Relaxed structures from a DFT study of Ga on Si's site at the Si core of the Lomer edge dislocation in SiC (F-43m)

They can include metastable forms and reference structures, such as a clean host or a free molecule. Learned potentials proposed many of the starting structures, and made any amorphous part.

The defect in the dipole's cell (C280GaSi279, charge -1), relaxed in r2SCAN:
560
Lattice="15.3561 -15.482 -1.5404 15.3562 15.482 1.5401 0 0 12.3218" pbc="T T T"
Si 15.32 -13.816 -0.001
C 13.914 -12.654 0
C 16.966 -12.726 -0.001
Si 15.746 -9.395 -0.002
Si 18.813 -9.444 -0.012
Si 12.737 -9.32 0
Si 9.729 -9.208 0
C 20.435 -8.357 -0.003
C 14.272 -8.262 0.001
C 17.303 -8.289 0.01
C 8.187 -8.196 0
C 11.269 -8.208 0
Si 6.649 -5.162 0
Si 9.726 -5.162 0
Si 12.733 -5.07 0
Si 15.729 -4.987 0.001
Si 18.82 -4.951 0
Si 21.967 -4.882 0
Si 25.125 -4.878 0.001
C 8.188 -4.179 0
C 5.178 -4.062 0
C 11.195 -4.058 0
C 14.161 -3.903 0
C 17.213 -3.859 0
C 20.339 -3.79 0
C 26.752 -3.788 0
C 23.546 -3.691 0
Si 7.032 -1.038 0
Si 9.332 -1.035 0
Si 4.171 -0.676 0
Si 12.191 -0.672 0
Si 1.131 -0.577 0
Si 15.246 -0.581 0
Si 18.353 -0.516 0
Si 28.738 -0.513 0
Si 21.55 -0.366 0
Si 25.54 -0.364 0
C 15.065 -14.907 1.54
Si 14.076 -11.564 1.539
Si 17.126 -11.633 1.536
C 18.757 -10.561 1.539
C 15.663 -10.489 1.54
C 12.677 -10.375 1.54
Si 8.188 -7.184 1.54
Si 11.273 -7.187 1.54
Si 14.286 -7.194 1.541
Si 17.32 -7.189 1.542
Si 20.436 -7.212 1.535
Si 23.55 -7.204 1.541
C 6.641 -6.178 1.54
C 9.734 -6.178 1.54
C 12.776 -6.117 1.541
C 15.783 -6.076 1.544
C 18.867 -6.074 1.541
C 21.99 -6.035 1.541
Si 8.187 -3.175 1.54
Si 5.249 -3.017 1.54
Si 11.122 -3.014 1.54
Si 14.037 -2.818 1.541
Si 17.094 -2.759 1.54
Si 20.256 -2.668 1.54
Si 26.835 -2.664 1.541
Si 23.546 -2.538 1.54
C 6.771 -2.054 1.54
C 9.601 -2.048 1.54
C 3.927 -1.763 1.541
C 12.443 -1.755 1.54
C 15.462 -1.669 1.54
C 18.558 -1.611 1.54
C 28.53 -1.61 1.54
C 21.771 -1.48 1.54
C 25.318 -1.48 1.541
Si 10.128 1.445 1.539
Si 13.323 1.6 1.54
Si 16.416 1.662 1.54
Si 19.438 1.757 1.54
Si 27.651 1.758 1.54
Si 22.255 2.084 1.54
Si 24.833 2.084 1.54
C 8.206 2.415 1.538
C 11.598 2.656 1.54
C 14.763 2.757 1.54
C 17.815 2.829 1.54
C 20.701 3.046 1.54
C 26.385 3.047 1.54
C 23.543 3.321 1.54
Si 6.644 5.943 1.53
Si 9.761 5.95 1.539
Si 12.907 6.041 1.54
Si 15.985 6.085 1.54
Si 18.994 6.162 1.54
Si 22.002 6.274 1.54
C 8.203 7.127 1.549
C 11.308 7.134 1.541
C 14.421 7.178 1.541
C 17.456 7.216 1.541
C 20.461 7.273 1.54
Si 18.996 10.41 1.54
Si 12.914 10.536 1.541
Si 16.001 10.494 1.54
C 14.518 11.623 1.541
C 17.567 11.574 1.54
Si 6.196 1.423 1.554
Si 3.056 1.599 1.552
C 4.747 2.584 1.624
Si 15.316 -13.82 3.08
C 13.916 -12.653 3.081
C 16.967 -12.727 3.081
Si 15.749 -9.398 3.079
Si 18.827 -9.447 3.076
Si 12.739 -9.32 3.08
Si 9.73 -9.208 3.08
C 20.432 -8.355 3.08
C 14.276 -8.264 3.081
C 17.313 -8.303 3.081
C 8.188 -8.197 3.08
C 11.271 -8.209 3.08
Si 6.649 -5.163 3.08
Si 9.726 -5.162 3.08
Si 12.734 -5.07 3.081
Si 15.729 -4.986 3.082
Si 18.821 -4.951 3.08
Si 21.966 -4.882 3.08
Si 25.125 -4.878 3.081
C 8.188 -4.18 3.08
C 5.178 -4.063 3.08
C 11.196 -4.058 3.08
C 14.161 -3.903 3.081
C 17.214 -3.859 3.081
C 20.339 -3.79 3.081
C 26.751 -3.788 3.081
C 23.545 -3.692 3.081
Si 7.036 -1.052 3.087
Si 9.334 -1.038 3.081
Si 4.171 -0.682 3.084
Si 12.192 -0.673 3.08
Si 1.126 -0.584 3.083
Si 15.247 -0.581 3.081
Si 18.353 -0.516 3.081
Si 28.736 -0.513 3.08
Si 21.55 -0.366 3.081
Si 25.54 -0.364 3.081
C 5.896 0.352 3.094
C 10.474 0.379 3.08
C 2.784 0.501 3.087
C 13.574 0.516 3.08
C 16.663 0.576 3.081
C 19.76 0.672 3.081
C 27.326 0.672 3.081
C 22.725 1.067 3.081
C 24.362 1.067 3.081
Si 8.186 3.576 3.076
Si 4.896 3.738 3.079
Si 11.466 3.763 3.079
Si 14.607 3.85 3.08
Si 17.657 3.917 3.08
Si 20.609 4.098 3.081
Si 26.48 4.099 3.08
Si 23.544 4.286 3.08
C 6.596 4.776 3.077
C 9.783 4.787 3.081
C 12.973 4.922 3.081
C 16.067 4.992 3.081
C 19.054 5.106 3.081
C 22.013 5.268 3.081
C 25.074 5.268 3.08
Si 11.299 8.281 3.081
Si 14.407 8.29 3.081
Si 17.444 8.285 3.081
Si 20.459 8.295 3.081
C 12.867 9.409 3.081
C 15.944 9.399 3.081
C 18.953 9.362 3.081
C 9.749 9.453 3.084
Si 14.638 12.726 3.081
Si 17.69 12.661 3.081
C 16.266 13.811 3.081
C 15.066 -14.907 4.621
Si 14.076 -11.565 4.621
Si 17.125 -11.634 4.621
C 18.759 -10.561 4.621
C 15.664 -10.49 4.621
C 12.678 -10.375 4.621
Si 8.188 -7.184 4.62
Si 11.274 -7.188 4.62
Si 14.288 -7.196 4.621
Si 17.325 -7.194 4.621
Si 20.435 -7.21 4.621
Si 23.543 -7.211 4.621
C 6.641 -6.179 4.62
C 9.736 -6.179 4.62
C 12.777 -6.118 4.621
C 15.786 -6.08 4.621
C 18.867 -6.075 4.621
C 21.988 -6.036 4.621
Si 8.189 -3.18 4.622
Si 5.249 -3.022 4.622
Si 11.123 -3.015 4.621
Si 14.037 -2.818 4.621
Si 17.095 -2.758 4.621
Si 20.256 -2.668 4.621
Si 26.835 -2.664 4.621
Si 23.545 -2.538 4.621
C 6.772 -2.062 4.625
C 9.602 -2.05 4.621
C 3.927 -1.768 4.623
C 12.443 -1.755 4.621
C 15.463 -1.669 4.621
C 18.558 -1.611 4.621
C 28.529 -1.611 4.621
C 21.771 -1.48 4.621
C 25.318 -1.479 4.621
Si 6.222 1.427 4.622
Si 10.133 1.438 4.62
Si 3.045 1.592 4.621
Si 13.323 1.599 4.621
Si 16.415 1.662 4.621
Si 19.438 1.757 4.621
Si 27.651 1.758 4.621
Si 22.255 2.084 4.621
Si 24.833 2.084 4.621
C 8.194 2.407 4.621
C 4.776 2.651 4.635
C 11.594 2.656 4.621
C 14.762 2.757 4.621
C 17.815 2.829 4.621
C 20.701 3.047 4.621
C 26.386 3.047 4.621
C 23.543 3.321 4.621
Si 6.62 5.937 4.615
Si 9.752 5.946 4.62
Si 12.902 6.04 4.621
Si 15.983 6.084 4.621
Si 18.993 6.162 4.621
Si 22.003 6.273 4.621
C 8.188 7.111 4.62
C 11.301 7.131 4.621
C 14.418 7.177 4.621
C 17.455 7.216 4.621
C 20.461 7.273 4.621
Si 18.996 10.409 4.621
Si 12.913 10.535 4.621
Si 16 10.493 4.621
C 14.517 11.622 4.621
C 17.566 11.573 4.621
Si 15.316 -13.82 6.162
C 13.916 -12.653 6.161
C 16.967 -12.727 6.161
Si 15.749 -9.398 6.162
Si 18.827 -9.447 6.166
Si 12.739 -9.32 6.161
Si 9.73 -9.208 6.161
C 20.432 -8.355 6.162
C 14.276 -8.264 6.161
C 17.313 -8.303 6.161
C 8.188 -8.196 6.161
C 11.271 -8.208 6.161
Si 6.65 -5.165 6.161
Si 9.728 -5.165 6.161
Si 12.734 -5.071 6.161
Si 15.729 -4.986 6.16
Si 18.821 -4.951 6.161
Si 21.966 -4.882 6.161
Si 25.124 -4.878 6.16
C 8.19 -4.184 6.161
C 5.177 -4.066 6.161
C 11.197 -4.059 6.161
C 14.162 -3.903 6.16
C 17.214 -3.859 6.161
C 20.339 -3.79 6.161
C 26.75 -3.788 6.16
C 23.545 -3.692 6.161
Si 7.034 -1.047 6.161
Si 9.334 -1.039 6.161
Si 4.173 -0.683 6.161
Si 12.193 -0.674 6.161
Si 1.124 -0.585 6.161
Si 15.247 -0.582 6.161
Si 18.353 -0.516 6.161
Si 28.735 -0.514 6.161
Si 21.55 -0.366 6.161
Si 25.54 -0.364 6.161
C 5.892 0.366 6.161
C 10.475 0.378 6.161
C 2.794 0.508 6.161
C 13.574 0.516 6.161
C 16.663 0.576 6.161
C 19.76 0.673 6.161
C 27.327 0.673 6.161
C 22.725 1.067 6.161
C 24.362 1.068 6.161
Si 8.186 3.575 6.161
Si 4.905 3.754 6.161
Si 11.465 3.762 6.161
Si 14.606 3.85 6.161
Si 17.657 3.917 6.161
Si 20.609 4.099 6.161
Si 26.48 4.099 6.161
Si 23.544 4.286 6.161
C 6.597 4.78 6.161
C 9.78 4.785 6.161
C 12.971 4.922 6.161
C 16.067 4.992 6.161
C 19.054 5.106 6.161
C 22.014 5.268 6.161
C 25.074 5.268 6.161
Si 11.297 8.279 6.161
Si 14.406 8.289 6.161
Si 17.443 8.285 6.161
Si 20.459 8.294 6.161
C 9.744 9.448 6.161
C 12.865 9.408 6.161
C 15.943 9.398 6.161
C 18.953 9.361 6.16
Si 14.636 12.723 6.162
Si 17.688 12.658 6.162
C 16.263 13.807 6.162
C 15.065 -14.907 7.702
Si 14.076 -11.564 7.703
Si 17.126 -11.633 7.706
C 18.757 -10.562 7.702
C 15.663 -10.489 7.701
C 12.677 -10.375 7.702
Si 8.188 -7.184 7.702
Si 11.273 -7.187 7.702
Si 14.286 -7.195 7.701
Si 17.32 -7.189 7.7
Si 20.436 -7.212 7.706
Si 23.55 -7.204 7.701
C 6.641 -6.179 7.702
C 9.735 -6.178 7.702
C 12.776 -6.117 7.701
C 15.783 -6.076 7.698
C 18.867 -6.074 7.701
C 21.99 -6.035 7.701
Si 8.189 -3.18 7.7
Si 5.249 -3.022 7.7
Si 11.123 -3.015 7.701
Si 14.038 -2.819 7.701
Si 17.095 -2.759 7.701
Si 20.256 -2.668 7.701
Si 26.835 -2.665 7.701
Si 23.546 -2.538 7.701
C 6.772 -2.062 7.697
C 9.602 -2.05 7.701
C 3.927 -1.768 7.699
C 12.443 -1.756 7.701
C 15.463 -1.669 7.701
C 18.558 -1.611 7.701
C 28.529 -1.611 7.701
C 21.771 -1.48 7.701
C 25.318 -1.48 7.701
Si 6.222 1.427 7.7
Si 10.133 1.438 7.702
Si 3.046 1.592 7.701
Si 13.323 1.599 7.702
Si 16.415 1.662 7.701
Si 19.438 1.757 7.701
Si 27.651 1.758 7.701
Si 22.255 2.084 7.701
Si 24.833 2.084 7.701
C 8.193 2.407 7.702
C 4.776 2.651 7.688
C 11.594 2.656 7.702
C 14.762 2.757 7.701
C 17.815 2.829 7.701
C 20.701 3.047 7.701
C 26.386 3.047 7.701
C 23.543 3.321 7.701
Si 6.62 5.937 7.707
Si 9.752 5.946 7.702
Si 12.902 6.04 7.702
Si 15.983 6.084 7.701
Si 18.994 6.162 7.701
Si 22.003 6.274 7.701
C 8.188 7.111 7.702
C 11.301 7.131 7.701
C 14.418 7.177 7.701
C 17.455 7.216 7.701
C 20.461 7.273 7.701
Si 18.995 10.407 7.701
Si 12.912 10.534 7.701
Si 15.999 10.492 7.701
C 14.516 11.62 7.701
C 17.565 11.571 7.701
Si 15.32 -13.816 9.243
C 13.914 -12.654 9.242
C 16.966 -12.726 9.242
Si 15.746 -9.395 9.243
Si 12.737 -9.32 9.242
Si 9.729 -9.208 9.242
C 20.435 -8.358 9.244
C 14.272 -8.262 9.241
C 17.303 -8.289 9.232
C 8.187 -8.196 9.242
C 11.269 -8.208 9.242
Si 6.649 -5.163 9.242
Si 9.726 -5.162 9.242
Si 12.733 -5.07 9.242
Si 15.729 -4.987 9.241
Si 18.82 -4.951 9.242
Si 21.967 -4.882 9.242
Si 25.125 -4.878 9.241
C 8.188 -4.18 9.242
C 5.178 -4.063 9.242
C 11.195 -4.058 9.242
C 14.161 -3.903 9.241
C 17.213 -3.859 9.241
C 20.339 -3.791 9.241
C 26.751 -3.788 9.241
C 23.546 -3.691 9.241
Si 7.036 -1.052 9.236
Si 9.334 -1.038 9.241
Si 4.171 -0.682 9.238
Si 12.192 -0.673 9.242
Si 1.126 -0.584 9.239
Si 15.247 -0.582 9.242
Si 18.353 -0.516 9.241
Si 28.736 -0.513 9.242
Si 21.55 -0.366 9.241
Si 25.54 -0.364 9.241
C 5.896 0.351 9.229
C 10.475 0.379 9.242
C 2.784 0.501 9.236
C 13.575 0.516 9.242
C 16.663 0.576 9.241
C 19.76 0.672 9.241
C 27.326 0.672 9.241
C 22.725 1.067 9.241
C 24.362 1.067 9.241
Si 8.186 3.576 9.246
Si 4.896 3.738 9.243
Si 11.466 3.763 9.243
Si 14.607 3.85 9.242
Si 17.657 3.917 9.242
Si 20.609 4.099 9.242
Si 26.48 4.099 9.242
Si 23.544 4.286 9.242
C 6.596 4.776 9.246
C 9.783 4.787 9.242
C 12.973 4.922 9.242
C 16.067 4.992 9.242
C 19.054 5.106 9.242
C 22.013 5.268 9.242
C 25.074 5.268 9.242
Si 11.299 8.281 9.241
Si 14.407 8.29 9.242
Si 17.444 8.285 9.242
Si 20.459 8.294 9.242
C 12.867 9.409 9.241
C 15.944 9.398 9.242
C 18.953 9.361 9.242
C 9.748 9.453 9.239
Si 14.636 12.723 9.241
Si 17.688 12.658 9.241
C 16.263 13.807 9.24
Si 18.813 -9.444 9.253
C 4.747 2.584 10.698
C 15.066 -14.906 10.782
Si 14.069 -11.562 10.782
Si 17.124 -11.614 10.782
C 15.643 -10.49 10.782
C 18.668 -10.499 10.782
C 12.67 -10.375 10.782
Si 8.188 -7.184 10.782
Si 11.272 -7.187 10.782
Si 14.286 -7.195 10.782
Si 17.321 -7.192 10.782
Si 20.436 -7.212 10.782
Si 23.55 -7.206 10.782
C 6.641 -6.178 10.782
C 9.734 -6.177 10.782
C 12.775 -6.117 10.782
C 15.783 -6.077 10.782
C 18.867 -6.074 10.782
C 21.991 -6.034 10.782
Si 8.187 -3.175 10.783
Si 5.249 -3.017 10.782
Si 11.122 -3.014 10.782
Si 14.037 -2.819 10.782
Si 17.094 -2.759 10.782
Si 20.256 -2.668 10.782
Si 26.836 -2.665 10.782
Si 23.546 -2.538 10.782
C 6.771 -2.054 10.782
C 9.601 -2.048 10.782
C 3.927 -1.763 10.781
C 12.443 -1.755 10.782
C 15.462 -1.669 10.782
C 18.558 -1.611 10.782
C 28.53 -1.611 10.782
C 21.771 -1.48 10.782
C 25.318 -1.479 10.782
Si 6.196 1.423 10.769
Si 10.128 1.445 10.783
Si 3.056 1.599 10.77
Si 13.323 1.6 10.782
Si 16.416 1.662 10.782
Si 19.438 1.757 10.782
Si 27.651 1.758 10.782
Si 22.255 2.084 10.782
Si 24.833 2.084 10.782
C 8.206 2.415 10.784
C 11.598 2.656 10.782
C 14.763 2.757 10.782
C 17.815 2.829 10.782
C 20.701 3.046 10.782
C 26.385 3.047 10.782
C 23.543 3.321 10.782
Si 6.644 5.943 10.793
Si 9.761 5.95 10.783
Si 12.907 6.041 10.782
Si 15.985 6.084 10.782
Si 18.994 6.162 10.782
Si 22.003 6.274 10.782
C 8.203 7.127 10.773
C 11.308 7.134 10.781
C 14.421 7.178 10.782
C 17.456 7.216 10.782
C 20.461 7.273 10.782
Si 18.996 10.409 10.782
Si 12.914 10.535 10.782
Si 16 10.493 10.782
C 14.518 11.622 10.782
C 17.566 11.573 10.782
C 5.885 0.368 12.322
C 10.474 0.38 12.322
C 2.795 0.515 12.322
C 13.574 0.516 12.322
C 16.663 0.576 12.322
C 19.76 0.672 12.322
C 27.327 0.672 12.322
C 22.725 1.067 12.322
C 24.362 1.067 12.322
Si 8.204 3.601 12.322
Ga 4.921 3.768 12.322
Si 11.476 3.767 12.322
Si 14.611 3.851 12.322
Si 17.658 3.917 12.322
Si 20.609 4.098 12.322
Si 26.476 4.099 12.322
Si 23.543 4.286 12.322
C 6.716 4.841 12.322
C 9.811 4.79 12.322
C 12.982 4.923 12.322
C 16.071 4.992 12.322
C 19.055 5.106 12.322
C 22.013 5.268 12.322
C 25.071 5.268 12.322
Si 11.301 8.281 12.322
Si 14.408 8.29 12.322
Si 17.445 8.285 12.322
Si 20.459 8.295 12.322
C 12.868 9.41 12.322
C 15.945 9.399 12.322
C 18.954 9.362 12.322
C 9.749 9.452 12.322
Si 14.638 12.726 12.322
Si 17.69 12.661 12.322
C 16.266 13.811 12.322
